monoclinic HfO$_2$ [P2$_1$/c, No. 14], F-N pair (F$_\text{O}$–N$_\text{i}$), charge +1, spin 1/2, on the O site with 3 Hf at a mean 2.08 Å, about C1 symmetry, nucleus: Hf with 6 O at 2.11 to 2.21 Å, 1 N at 2.20 Å and 1 F at 2.26 Å, 2.2 Å from the atom with the most spin by PBEsol on HSE06 geometries (remark: this charge is never the stable one; the isotropic part lacks core polarization) -> ¹⁷⁷Hf Fermi contact hyperfine interaction -11.3 MHz, ¹⁷⁷Hf anisotropic hyperfine parameter b (A∥ = a + 2b) 0.64 MHz